DFT-r2SCAN predicts that a free-standing 0.61 nm diameter [001] nanowire of Al3Ti (space group I4/mmm) (D022 structure, 16 atoms per repeat, as Al12Ti4, 300 K, current along the wire) (remark: not checked against measurements; partly reconstructed from the ideal cut; magnetic here, unlike the bulk, perhaps spuriously) has a G_ball of 1.00 G₀, an area-specific ballistic conductance G_bal/A of 0.266 ×10¹⁵ S/m², a ballistic conductance per unit area relative to bulk of 0.532, a σ/σ_bulk (same constant τ) of 0.466 and a majority-spin ballistic conductance fraction G_maj/(G_maj + G_min) of 50 %.

r2SCAN on r2SCAN+rVV10 geometries predicts that WS2 (2H polytype, P63/mmc) containing 5.7×10²⁰ Nb atoms per cm³ on 3.12% of its W lattice sites (bulk layered host at its undoped r2SCAN+rVV10 lattice constants, regularly spaced neutral dopants, without spin-orbit effects) (remark: not checked against measurements) has a relative band velocity at E_F (doped/undoped, with the dopant-array band-folding correction) of 0.98, a spectral weight of the unfolded band at the Fermi surface of 86 %, a relative Nb weight in the band's Fermi-surface states of 5.7 % and a site-projected band weight at the Fermi surface (replaced atom, before doping) of 2.1 %.

r2SCAN+rVV10 gives an O atom (in ClMoO2; bonded to Mo, and to Si of the surface) of reacted MoO2Cl2 (split into ClMoO2 (on Ge and Si) and Cl (on Si)) on bare Si0.5Ge0.5(100) in the p(2×2) buckled-dimer reconstruction (0.82 nm⁻² coverage) (remark: one random arrangement of the alloy; other products may be lower) a d(O–Mo) of 1.90 Å, an O–Si(surf) bond length of 1.68 Å and a z coordinate relative to the highest non-hydrogen atom of the slab without adsorbate of 1.0 Å.

TASK on r2SCAN geometries gives Sb-doped 4H-SiC (P6₃mc, 1.56% of C sites substituted, 7.6×10²⁰ cm⁻³) (neutral dopant in a periodic supercell, hexagonal site with 4 Si neighbors, undoped r2SCAN lattice parameters, 3m site symmetry, without SOC) (remark: not checked against measurements; another form is close in energy, and other methods may prefer it; the valence band edge is ill-defined) a doping-induced shift of the lowest VBM-derived level of -0.205 eV, a lowest-sublevel spectral weight of the split valence band edge E_v of 55 %, an E_v(doped) − E_v(undoped) for the second-lowest sublevel of the split edge of 0.375 eV and a Bloch spectral weight of the second level of the split VBM in order of increasing energy of 41 %.

PBEsol on rescaled r2SCAN geometries gives a freestanding 0.72-nm-thick (100)-oriented thin film of NiAl (space group Pm-3m) (5 atomic layers, Al-terminated on both sides, ordered O adlayer of 6.1 atoms/nm² on the top surface, T = 300 K, transport along [010]) (remark: not checked against measurements; for the clean film: a slightly lower magnetic state may exist) a ballistic conductance normalised by that of the bare film for the same transport direction of 0.682.

harmonic transition-state theory on rev-vdW-DF2 gives the formation of MoBr2* and NH* from Mo(NH)Br2* on the Mo/N-terminated (001) facet of β-phase Mo2N (remark: this method missed its lab check on barriers; the saddle has no imaginary mode on a rigid slab) a log₁₀ of the forward rate constant k_f (s⁻¹) at 200 °C of 6.0, a log₁₀ of the forward rate constant k_f (s⁻¹) at 300 °C of 7.3, a log₁₀ of the forward rate constant k_f (s⁻¹) at 400 °C of 8.2 and a log10(k_rev/s⁻¹) at 300 °C, per site at unit coverages of 4.8.

DFT-HSE06 predicts that a Ti_i center in diamond cubic Si (charge +1, spin 3/2, about Td symmetry, nucleus: Si with 4 Si at 2.33 to 2.42 Å and 1 Ti at 2.47 Å, 2.47 Å from the atom with the most spin, mean of 4 alike) (remark: the isotropic part lacks core polarization) has a weakest principal silicon-29 hyperfine coupling of 7.53 MHz, a ²⁹Si principal hyperfine coupling constant (intermediate in magnitude) of 10.5 MHz and a largest-magnitude principal value of the ²⁹Si hyperfine tensor of 10.5 MHz.

transition-state theory on rev-vdW-DF2//r2SCAN+rVV10 predicts that the reaction [C2F3O2]* + MoO2Cl2 → Cl* + [C2F3O2]MoO2Cl* at a full inhibitor layer of CF3COOH (bound by CF3COOH → C2O2F3* + ½ H2; 5.6 per nm²) on bare TiN(100) surface (cell footprint 1.78 nm², gas pressure set to 10 Pa) (remark: not checked against measurements; from a constrained structure, not a true saddle; the final products' energy is unknown; with estimated vibrations) has a log₁₀ of the net reaction rate per surface site (s⁻¹) at 250 °C, side reactions ignored of -36.8, a log₁₀ of the net reaction rate per surface site (s⁻¹) at 400 °C, side reactions ignored of -29.1 and a log₁₀ of the net reaction rate per surface site (s⁻¹) at 550 °C, side reactions ignored of -24.1.

r2SCAN ΔSCF gives a Zn atom (with a share of the trapped electrons; neighbours O at 1.93, 1.95 and 2.01 Å; nearest metal Zn at 2.62 Å; 4.1 Å from the defect) at interstitial H (charge -1; as a hydroxyl; nearest metals Zn at 2.5 Å, Ga at 2.6 Å, Zn at 2.6 Å, Ga at 2.8 Å and In at 2.8 Å) in InGaZnO4 (amorphous, quench rate = 270 K/ps) (remark: not checked against measurements; a learned potential made the glass; it may ionize in a larger cell; metals trap two of the electrons, and in HSE06 such forms are almost never as stable as charge +1; without the cell's charged background, about 0.2 eV higher per unit of positive charge) a ΔBE(Zn 2p) relative to the Zn mean in the defect-free film of -0.38 eV.

B3LYP-D4/C-PCM predicts that the third transition state in the aqueous cleavage of the Si-Si bond of Si(OH)3-SiH3 (a cluster model of silicon) by water (3 further explicit waters, in pure water, associative path; at this point: 3 H transfers) has a Si-Si bond distance (bond to the leaving group) of 4.087 Å and an abs(ν_imag) of 800 cm⁻¹.

harmonic transition-state theory on RPBE//rev-vdW-DF2 predicts that the reaction CH3NCH2* → CH2NCH2* + H* on Hf/N-terminated HfN(100) (remark: the program warned about an electronic state) has a log₁₀ of the forward rate constant k_f (s⁻¹) at 200 °C of 5.4, a log₁₀ of the forward rate constant k_f (s⁻¹) at 300 °C of 6.6, a log₁₀ of the forward rate constant k_f (s⁻¹) at 400 °C of 7.5, a log10(k_rev/s⁻¹) at 300 °C, per site at unit coverages of 9.6 and a base-10 logarithm of the reactive sticking coefficient at 300 °C of 0.0.

r2SCAN+rVV10 gives W_4 on the α-cristobalite SiO2(101) surface, surface F concentration 4.9 nm⁻² (unreacted with the surface) (remark: this method missed its lab check; a much lower form may have been missed; rests on an intact structure that is metastable against reacting with the surface) an energy of the heaped or upright form less the flat-lying form of -0.89 eV.